r²SCAN predicts that a Ga atom (neighbours O at 1.83, 1.85, 1.86 and 1.88 Å; nearest metal Ga at 3.02 Å; 4.72 Å from the defect) at an O vacancy holding one H (charge 0; as H on metal; the missing O was bonded to 2 Ga and 2 Zn; nearest metals Zn at 1.8 Å, Ga at 2.1 Å, Zn at 2.6 Å, Ga at 2.8 Å and Zn at 3.1 Å) in a-Ga-Zn-O (cation ratio Ga:Zn = 1:1) (remark: not checked against measurements; a learned potential made the glass; it may ionize in a larger cell; this method's Ga and In couplings were 30 to 70% too small in two measured radicals; the isotropic part lacks core polarization; this form is never the stable one in HSE06) has an isotropic ⁶⁹Ga hyperfine coupling of 115 MHz, a principal ⁶⁹Ga hyperfine value (smallest in size) of 114 MHz, a principal ⁶⁹Ga hyperfine value (middle in size) of 114 MHz and a principal ⁶⁹Ga hyperfine value (largest in size) of 119 MHz.
r²SCAN predicts that a Ga atom (neighbours O at 1.90, 2.01, 2.01, 2.05 and 2.18 Å; H at 1.73 Å; nearest metal Ga at 2.96 Å; 1.73 Å from the defect) at an O vacancy with one H 3.4 Å away (charge 0; as H on metal; the missing O was bonded to 3 Ga; the metals nearest to the vacant site are Ga at 2.2 Å, Ga at 2.4 Å, Ga at 2.6 Å, Ga at 3.1 Å and Ga at 3.3 Å) in amorphous Ga₂O₃ (remark: not checked against measurements; a learned potential made the glass; this method's Ga and In couplings were 30 to 70% too small in two measured radicals; the isotropic part lacks core polarization; this form is never the stable one in HSE06) has an isotropic ⁶⁹Ga hyperfine coupling of 45.5 MHz, a principal ⁶⁹Ga hyperfine value (smallest in size) of 43.1 MHz, a principal ⁶⁹Ga hyperfine value (middle in size) of 43.4 MHz and a principal ⁶⁹Ga hyperfine value (largest in size) of 49.9 MHz.
r²SCAN gives the metal with the most spin at an O vacancy holding one H (charge 0; with one electron trapped on metals) in amorphous InGaZnO₄ quenched at 270 K/ps (remark: not checked against measurements; a learned potential made the glass; this method's Ga and In couplings were 30 to 70% too small in two measured radicals; the isotropic part lacks core polarization; such forms are almost never the stable ones; most sites may ionize in a larger cell) an isotropic ⁶⁹Ga hyperfine coupling (mean over 5 sites where that is Ga) of 1906 MHz, an isotropic ⁶⁹Ga hyperfine coupling (lowest of 5 sites where that is Ga) of 1123 MHz, an isotropic ⁶⁹Ga hyperfine coupling (highest of 5 sites where that is Ga) of 4092 MHz and a scatter (1σ) of the isotropic ⁶⁹Ga hyperfine coupling (over 5 sites where that is Ga) of 1233 MHz.
r²SCAN predicts that a Ga atom (neighbours O at 1.77, 1.80 and 1.83 Å; nearest metal Ga at 3.09 Å; 1.73 Å from the defect) at an O vacancy (charge +1; the missing O was bonded to 2 Ga and 1 Zn; nearest metals Ga at 1.7 Å, Ga at 1.7 Å, Zn at 2.1 Å, Zn at 3.6 Å and Zn at 3.8 Å) in amorphous Ga-Zn oxide (Ga:Zn = 2:1) (remark: not checked against measurements; a learned potential made the glass; this method's Ga and In couplings were 30 to 70% too small in two measured radicals; the isotropic part lacks core polarization; this form is never the stable one in HSE06) has an isotropic ⁶⁹Ga hyperfine coupling of 345 MHz, a principal ⁶⁹Ga hyperfine value (smallest in size) of 309 MHz, a principal ⁶⁹Ga hyperfine value (middle in size) of 312 MHz and a principal ⁶⁹Ga hyperfine value (largest in size) of 414 MHz.
HSE06 on r²SCAN geometries predicts that a Ga atom (neighbours O at 1.84, 1.85 and 1.87 Å; nearest metal In at 2.89 Å; 1.88 Å from the defect) with the most spin in its sphere at an O vacancy with one H 3.4 Å away (charge 0; as H on metal; the missing O was bonded to 2 In and 2 Ga; the metals nearest to the vacant site are Ga at 1.9 Å, In at 2.0 Å, Zn at 2.2 Å, Ga at 2.9 Å and Zn at 3.7 Å) in amorphous indium gallium zinc oxide with an atomic ratio of In:Ga:Zn = 3:2:1 (remark: not checked against measurements; a learned potential made the glass; this method's Ga and In couplings were 30 to 70% too small in two measured radicals; the isotropic part lacks core polarization; this form is never the stable one in HSE06) has an isotropic ⁶⁹Ga hyperfine coupling of 1390 MHz, a principal ⁶⁹Ga hyperfine value (smallest in size) of 1333 MHz, a principal ⁶⁹Ga hyperfine value (middle in size) of 1336 MHz and a principal ⁶⁹Ga hyperfine value (largest in size) of 1502 MHz.
LAK on r²SCAN geometries predicts that a Ga atom (neighbours O at 1.86, 1.87, 1.95, 1.95 and 1.97 Å; nearest metal In at 2.95 Å; 5.31 Å from the defect) at an O vacancy with one H 2.4 Å away (charge 0; as H on metal; the missing O was bonded to 1 In and 2 Ga; the metals nearest to the vacant site are In at 1.8 Å, In at 2.4 Å, Ga at 2.6 Å, Zn at 3.0 Å and Ga at 3.5 Å) in amorphous indium gallium zinc oxide with an atomic ratio of In:Ga:Zn = 2:1:1 (remark: not checked against measurements; a learned potential made the glass; the isotropic part lacks core polarization; this form is never the stable one in HSE06) has an isotropic ⁶⁹Ga hyperfine coupling of 24.7 MHz, a principal ⁶⁹Ga hyperfine value (smallest in size) of 23.2 MHz, a principal ⁶⁹Ga hyperfine value (middle in size) of 23.4 MHz and a principal ⁶⁹Ga hyperfine value (largest in size) of 27.5 MHz.
r²SCAN gives a Ga atom (neighbours O at 1.84, 1.89, 1.91 and 2.02 Å; nearest metal Ga at 3.15 Å; 5.85 Å from the defect) at an O vacancy holding one H (charge 0; as H on metal; the missing O was bonded to 1 In and 2 Ga; nearest metals Ga at 1.9 Å, In at 2.2 Å, Ga at 2.3 Å, Ga at 3.1 Å and Ga at 3.5 Å) in a-In-Ga-O (cation ratio In:Ga = 1:5) (remark: not checked against measurements; a learned potential made the glass; this method's Ga and In couplings were 30 to 70% too small in two measured radicals; the isotropic part lacks core polarization; this form is never the stable one in HSE06) an isotropic ⁶⁹Ga hyperfine coupling of 108 MHz, a principal ⁶⁹Ga hyperfine value (smallest in size) of 104 MHz, a principal ⁶⁹Ga hyperfine value (middle in size) of 104 MHz and a principal ⁶⁹Ga hyperfine value (largest in size) of 116 MHz.
r²SCAN predicts that a Ga atom (neighbours O at 1.82, 1.84, 1.85 and 1.88 Å; nearest metal Zn at 2.98 Å; 4.24 Å from the defect) at an O vacancy with one H 2.7 Å away (charge 0; as H on metal; the missing O was bonded to 1 In, 1 Ga and 2 Zn; the metals nearest to the vacant site are Ga at 1.7 Å, In at 2.0 Å, Zn at 2.8 Å, Zn at 3.0 Å and Zn at 3.0 Å) in amorphous indium gallium zinc oxide with an atomic ratio of In:Ga:Zn = 3:1:2 (remark: not checked against measurements; a learned potential made the glass; it may ionize in a larger cell; this method's Ga and In couplings were 30 to 70% too small in two measured radicals; the isotropic part lacks core polarization; this form is never the stable one in HSE06) has an isotropic ⁶⁹Ga hyperfine coupling of 44.5 MHz, a principal ⁶⁹Ga hyperfine value (smallest in size) of 42.8 MHz, a principal ⁶⁹Ga hyperfine value (middle in size) of 43.4 MHz and a principal ⁶⁹Ga hyperfine value (largest in size) of 47.3 MHz.
LAK on r²SCAN geometries predicts that a Ga atom (neighbours O at 1.84, 1.92 and 1.93 Å; nearest metal Ga at 2.85 Å; 3.09 Å from the defect) with the most spin in its sphere at an O vacancy holding one H (charge 0; as H on metal; the missing O was bonded to 1 In and 2 Ga; nearest metals Ga at 1.8 Å, Ga at 2.3 Å, Ga at 3.1 Å, In at 3.4 Å and Ga at 3.5 Å) in amorphous indium gallium zinc oxide with an atomic ratio of In:Ga:Zn = 1:2:1 (remark: not checked against measurements; a learned potential made the glass; the isotropic part lacks core polarization; this form is never the stable one in HSE06) has an isotropic ⁶⁹Ga hyperfine coupling of 4148 MHz, a principal ⁶⁹Ga hyperfine value (smallest in size) of 4064 MHz, a principal ⁶⁹Ga hyperfine value (middle in size) of 4066 MHz and a principal ⁶⁹Ga hyperfine value (largest in size) of 4315 MHz.
LAK on r²SCAN geometries predicts that a Ga atom (neighbours O at 1.86, 1.86, 1.88 and 1.90 Å; nearest metal Ga at 2.90 Å; 3.8 Å from the defect) at an O vacancy (charge +1; the missing O was bonded to 2 Ga and 1 Zn; nearest metals Ga at 1.7 Å, Zn at 1.7 Å, Ga at 2.9 Å, Ga at 3.1 Å and Ga at 3.3 Å) in amorphous In-Ga-Zn oxide (In:Ga:Zn = 1:4:1) (remark: not checked against measurements; a learned potential made the glass; the isotropic part lacks core polarization; this form is never the stable one in HSE06) has an isotropic ⁶⁹Ga hyperfine coupling of 48.6 MHz, a principal ⁶⁹Ga hyperfine value (smallest in size) of 45.5 MHz, a principal ⁶⁹Ga hyperfine value (middle in size) of 47.0 MHz and a principal ⁶⁹Ga hyperfine value (largest in size) of 53.4 MHz.
r²SCAN gives a Ga atom (neighbours O at 1.82, 1.85 and 1.89 Å; H at 1.60 Å; nearest metal Zn at 3.01 Å; 1.6 Å from the defect) at an O vacancy holding one H (charge 0; as H on metal; the missing O was bonded to 3 Ga; nearest metals Ga at 1.7 Å, Ga at 1.9 Å, Ga at 2.3 Å, Zn at 3.4 Å and Zn at 3.7 Å) in a-Ga-Zn-O (cation ratio Ga:Zn = 1:2) (remark: not checked against measurements; a learned potential made the glass; it may ionize in a larger cell; this method's Ga and In couplings were 30 to 70% too small in two measured radicals; the isotropic part lacks core polarization; this form is never the stable one in HSE06) an isotropic ⁶⁹Ga hyperfine coupling of 64.7 MHz, a principal ⁶⁹Ga hyperfine value (smallest in size) of 51.6 MHz, a principal ⁶⁹Ga hyperfine value (middle in size) of 54.8 MHz and a principal ⁶⁹Ga hyperfine value (largest in size) of 87.7 MHz.
LAK on r²SCAN geometries gives a Ga atom (neighbours O at 1.82, 1.85 and 1.86 Å; nearest metal Ga at 3.04 Å; 1.89 Å from the defect) with the most spin in its sphere at an O vacancy with one H 2.2 Å away (charge 0; as H on metal; the missing O was bonded to 2 Ga and 1 Zn; the metals nearest to the vacant site are Ga at 1.9 Å, Zn at 2.5 Å, Ga at 2.7 Å, Zn at 3.1 Å and Zn at 3.2 Å) in amorphous indium gallium zinc oxide with an atomic ratio of In:Ga:Zn = 1:1:2 (remark: not checked against measurements; a learned potential made the glass; the isotropic part lacks core polarization; this form is never the stable one in HSE06) an isotropic ⁶⁹Ga hyperfine coupling of 2128 MHz, a principal ⁶⁹Ga hyperfine value (smallest in size) of 2051 MHz, a principal ⁶⁹Ga hyperfine value (middle in size) of 2052 MHz and a principal ⁶⁹Ga hyperfine value (largest in size) of 2282 MHz.